First-principles data

Rh₂CaSi₂ [I4/mmm], (001) facet, outermost layer a half layer of Ca, subsurface Si | DFT (r2SCAN) | E_surf: 1.34 J/m^2
PbS [Pnma], (100) facet, outermost layer S, subsurface Pb | r2SCAN+rVV10 | E_surf: 0.49 J/m^2
Mo3NiB3 [Cmcm], (001) surface, ending in half a plane of Ni over MoB | DFT (r2SCAN) | E_surf: 3.35 J/m^2
HfMgO₃ [R3c], (112̄0) facet, outermost layer O, subsurface 2 O | DFT (r2SCAN) | E_surf: 1.82 J/m^2
Ti3TaN [Pm-3m], (111) surface, ending in half a plane of N over Ti3Ta | DFT (r2SCAN) | E_surf: 2.74 J/m^2
Pb₂SO₄F₂ [C2/c], (201̄) facet, outermost layer O₂F, subsurface Pb | DFT (r2SCAN) | E_surf: 0.32 J/m^2
RhBi3 [Pnma], (100) surface, ending in Bi over RhBi | r2SCAN+rVV10 | E_surf: 0.55 J/m^2
NiNdB₅O₁₀ [P2₁/c], (102̄) facet, outermost layer O, subsurface Nd | r2SCAN+U | E_surf: 0.97 J/m^2
HfCs₂F₆ [P3̄m1], (011̄1) facet, outermost layer 2 F, subsurface F | DFT (r2SCAN) | E_surf: 0.18 J/m^2
RhSrGe₃ [I4mm], (100) facet, outermost layer RhSrGe3, subsurface RhSrGe3 | DFT (r2SCAN) | E_surf: 0.89 J/m^2
In₄MgCa₅ [P4/mmm], (110) facet, outermost layer In4MgCa5, subsurface In4MgCa5 | DFT (r2SCAN) | E_surf: 0.68 J/m^2
RhCoAs [Pnma], (001) facet, outermost layer Rh, subsurface As | DFT (r2SCAN) | E_surf: 1.48 J/m^2
Ta₅As₄ [I4/m], (110) facet, outermost layer TaAs, subsurface As | DFT (r2SCAN) | E_surf: 1.04 J/m^2
GaLaOSe₂ [Pca2₁], (100) facet, outermost layer a half layer of La₂Se₂, subsurface Se | DFT (r2SCAN) | E_surf: 0.61 J/m^2
V₂SnO₆ [P3̄1m], (0001) facet, outermost layer a half layer of Sn, subsurface 3 O | DFT (r2SCAN) | E_surf: 0.60 J/m^2
In₂F₃ [C2/m], (201̄) facet, outermost layer F, subsurface In | DFT (r2SCAN) | E_surf: 0.30 J/m^2
olivine-type GaYCaO₄, (301) facet, outermost layer O, subsurface O and Ga | DFT (r2SCAN) | E_surf: 1.17 J/m^2
C15H10AgN5O4 [P21], (001) surface, ending in H (out of CH) over H, C, C (out of CH) and H | r2SCAN+rVV10 | E_surf: 0.14 J/m^2
ScInAs₂O₈ [I4̄m2], (100) facet, outermost layer 2 O, subsurface ScInAs₂O₄ | DFT (r2SCAN) | E_surf: 0.64 J/m^2
Y3SiTe2 [Immm], (010) surface, ending in Y3SiTe2 over Y3SiTe2 | r2SCAN+rVV10 | E_surf: 0.70 J/m^2
SrCuO₄ [P1̄], (001) facet, outermost layer O, subsurface O and SrO | DFT (r2SCAN) | E_surf: 0.39 J/m^2
SnCu₂BaSe₄ [Ama2], (100) facet, outermost layer a half layer of Ba, subsurface Se | r2SCAN+rVV10 | E_surf: 0.58 J/m^2
Zn₂Si₂AsP₃ [C2], (100) facet, outermost layer a half layer of P, subsurface ZnSi | DFT (r2SCAN) | E_surf: 1.25 J/m^2
CrTi₄C₅ [R3̄m], (101̄1) facet, outermost layer a half layer of C, subsurface Ti, C, Ti, C and Cr | DFT (r2SCAN) | E_surf: 3.30 J/m^2
Hg₃Er [P6₃/mmc], (101̄1) facet, outermost layer 2 Hg, subsurface ErHg | DFT (r2SCAN) | E_surf: 0.79 J/m^2
FeAgCa₂O₃Se [P4/nmm], (102) facet, outermost layer a half layer of O, subsurface Fe, a half layer of O and Ca | DFT (r2SCAN) | E_surf: 0.75 J/m^2
rock-salt YS [Fm-3m], (111) surface, ending in half a plane of S over Y | DFT (r2SCAN) | E_surf: 1.17 J/m^2
Na₃GeTe₃ [P2₁/c], (011) facet, outermost layer Na, subsurface Na | r2SCAN+rVV10 | E_surf: 0.30 J/m^2
CrBr2 [C2/m], (20-1) surface, ending in Br over Cr | r2SCAN+U+rVV10 | E_surf: 0.20 J/m^2
CrInBi₂O₆ [P2₁/c], (010) facet, outermost layer O, subsurface O and BiO | r2SCAN+U | E_surf: 0.97 J/m^2
Pd₃Fe [I4/mmm], (101) facet, outermost layer a half layer of Fe, subsurface Pd | DFT (r2SCAN) | E_surf: 1.95 J/m^2
anatase TiO₂, (101) facet, outermost layer O, subsurface Ti | DFT (r2SCAN) | E_surf: 0.70 J/m^2 [expt.: TiO2 (anatase, I41/amd): mean surface energy 0.7 J/m²]